[HSE06] amorphous Si–Y–La–O (26.7 at.% Si, 6.2 at.% Y, 1.7 at.% La and 65.3 at.% O) (remark: a learned potential made the glass): calculated gap with tail states = 5.883 eV
[HSE06] amorphous Mg63Si37 oxide (remark: a learned potential made the glass): calculated gap with tail states = 5.300 eV
[r2SCAN] amorphous Si0.69La0.25Sr0.06OxNy (N/(N+O) = 0.34) (remark: a learned potential made the glass): calculated gap with tail states = 3.291 eV
[HSE06] amorphous SiO2-Y2O3-La2O3 (24.8 mol% Y2O3 and 9.4 mol% La2O3, balance SiO2) (remark: a learned potential made the glass): calculated gap with tail states = 5.737 eV
[HSE06] amorphous SiO2-Sc2O3-Y2O3-TiO2 (11.6 mol% Sc2O3, 10.4 mol% Y2O3 and 7.3 mol% TiO2, balance SiO2) (remark: a learned potential made the glass): calculated gap with tail states = 5.107 eV
[r2SCAN] amorphous Si0.56Ta0.32Al0.12OxNy (N/(N+O) = 0.4) (remark: a learned potential made the glass): calculated gap with tail states = 2.477 eV
[HSE06] amorphous Si45Mg44Ta6La5 oxide (remark: a learned potential made the glass): calculated gap with tail states = 5.387 eV
[HSE06] amorphous SiO2-La2O3-Y2O3 (24.5 mol% La2O3 and 11.6 mol% Y2O3, balance SiO2) (remark: a learned potential made the glass): calculated gap with tail states = 5.676 eV
[HSE06] amorphous Al0.59Si0.41OxNy (N/(N+O) = 0.24) (remark: a learned potential made the glass): calculated gap with tail states = 4.536 eV
[HSE06] amorphous Si0.52La0.48OxNy (N/(N+O) = 0.06) (remark: a learned potential made the glass): calculated gap with tail states = 4.949 eV
[HSE06] amorphous SrO-SiO2-Ta2O5 (40.2 mol% SiO2 and 8.7 mol% Ta2O5, balance SrO) (remark: a learned potential made the glass): calculated gap with tail states = 4.924 eV
[HSE06] amorphous Si0.56Al0.44OxNy (N/(N+O) = 0.11) (remark: a learned potential made the glass): calculated gap with tail states = 4.779 eV
[HSE06] amorphous Al2O3-SiO2-La2O3 (37.4 mol% SiO2 and 9.8 mol% La2O3, balance Al2O3) (remark: a learned potential made the glass): calculated gap with tail states = 5.313 eV
[HSE06] amorphous Y2O3/La2O3-doped SiO2 (13.3 mol% Y2O3 and 7.9 mol% La2O3) (remark: a learned potential made the glass): calculated gap with tail states = 5.825 eV
[HSE06] amorphous La0.1818Si0.1818O0.6364 (remark: a learned potential made the glass): calculated gap with tail states = 5.83 eV
[HSE06] amorphous Si86Mg14 oxynitride with 17% N (remark: a learned potential made the glass): calculated gap with tail states = 4.563 eV